DFT results

| compound | system | functional | remark | vibrational frequency in the harmonic approximation [cm⁻¹] | harmonic wavenumber after deuteration (H → D) [cm⁻¹] |
|---|---|---|---|---|---|
| bare ruthenium (0001) substrate | band of the rock of CH2 bonded to C and Ru (mixed with the skeletal bend at CH bonded to two C, Pt and Ru; Ru-C stretch of CH bonded to two C, Pt and Ru; the lower in wavenumber of 2 such; one mode per cell) at the reacting site after the step Pt(MeCp)Me3 → C9H15Pt* + H* (Pt(MeCp)Me3 dissociates at a C-H bond of the ring's methyl), A_cell = 1.0 nm² | r²SCAN+rVV10 | such values missed their lab check in r2SCAN+rVV10; the product may have lower forms | 322 | 278 |